DFT results

SiO₂ (amorphous, 4.1 surface OH per nm²), C atom (in a molecule with no bond to the surface; bonded to 3 H and N; one of 4 alike) of intact adsorbed Zr(NEtMe)4, adsorbed at an areal density of 0.69/nm² by PBEsol ΔSCF on r²SCAN+rVV10 geometries (remark: not checked against measurements; one small patch, and a learned potential made the glass; the surface is metastable, as it has a lower form; at best metastable, as a reacted form is lower) => core-level C 1s binding-energy shift (relative to C bonded to 3 H and N in gaseous Zr(NEtMe)4) 0.10 eV
(1̄11)-oriented monoclinic HfO₂ after surface hydroxylation (2.3 × 10¹⁴ terminal and 2.3 × 10¹⁴ bridging OH groups/cm²), C atom (in C9H17HfN2O3; bonded to H, 2 C and Hf; C-C 1.38 to 1.42 Å, C-Hf 2.52 Å) of the adsorbed product of the step O-Hf(C5H5)(NMe2)2* + O3 → O-Hf(NMe2)2(C5H5O3)* (earlier: HfCp(NMe2)3 binds at O-H and loses NMe2 as HNMe2), adsorbed at an areal density of 0.76/nm² by PBEsol ΔSCF on r²SCAN+rVV10 geometries (remark: not checked against measurements; the product may have lower forms) => core-level C 1s binding-energy shift (relative to C bonded to H, 2 C and Hf in gaseous HfCp(NMe2)3) 0.03 eV
Ru(0001) slab with an ordered (2×2) overlayer of O adatoms in threefold hcp positions (¼ monolayer), C atom (bonded to 3 H and C) of intact adsorbed Pt(MeCp)Me3, adsorbed at an areal density of 0.99/nm² by RPBE ΔSCF on r²SCAN+rVV10 geometries (remark: not checked against measurements; partly dissociated, with a bond stretched by over 18%) => core-level C 1s binding-energy shift (relative to C bonded to 3 H and C in gaseous Pt(MeCp)Me3, after adding the adsorbate-free surface's work function) -0.74 eV
clean Mo(110) surface, C atom (in C4H10Al; bonded to 3 H and C; 3.9 Å above the adsorbate-free surface's top heavy atom) of reacted AlEt3 (split into C4H10Al (on Mo) and C2H5 (on Mo)), adsorbed at an areal density of 0.89/nm² by PBEsol ΔSCF on r²SCAN+rVV10 geometries (remark: not checked against measurements; other products may be lower) => core-level C 1s binding-energy shift (relative to C bonded to 3 H and C in gaseous AlEt3, after adding the adsorbate-free surface's work function) -1.18 eV